## Ge1 Se4 Sn1 in P222₁, SL with (m, n) = (2, 2)
DFT (PBEsol) results
transverse acoustic velocity vT in polycrystalline form: 1.315 km s⁻¹
Debye temperature derived from elastic moduli: 142.3 K

## ScNbO4 in P21212
DFT (PBEsol) results
transverse acoustic velocity vT in polycrystalline form: 4.001 km s⁻¹
Debye temperature derived from elastic moduli: 589.5 K

## SrCaGe2N2 in P4mm, 1 + 1 superlattice
optB88-vdW results
transverse acoustic velocity vT in polycrystalline form: 2.897 km s⁻¹
Debye temperature derived from elastic moduli: 365.9 K

## CsGdSeS in P2/m, 1 + 1 superlattice
DFT (PBEsol) results
transverse acoustic velocity vT in polycrystalline form: 2.076 km s⁻¹
Debye temperature derived from elastic moduli: 220.1 K

## VCrN in P31m, 1 + 1 superlattice
DFT (PBEsol) results
transverse acoustic velocity vT in polycrystalline form: 4.765 km s⁻¹
Debye temperature derived from elastic moduli: 740.4 K

## Ga1 Ir1 Ru1 Ti1 in F-43m, SL with (m, n) = (1, 1)
DFT (PBEsol) results
transverse acoustic velocity vT in polycrystalline form: 3.205 km s⁻¹
Debye temperature derived from elastic moduli: 443.3 K

## Co4 Cu1 Mn1 Sn2 in P4/mmm, SL with (m, n) = (1, 1)
DFT (PBEsol) results
transverse acoustic velocity vT in polycrystalline form: 2.715 km s⁻¹
Debye temperature derived from elastic moduli: 388.8 K

## Br2 Cl2 Mn1 Rb2 in Cmm2, SL with (m, n) = (2, 2)
DFT (r2SCAN) results
remark: not the ground state
transverse acoustic velocity vT in polycrystalline form: 1.624 km s⁻¹
Debye temperature derived from elastic moduli: 170.1 K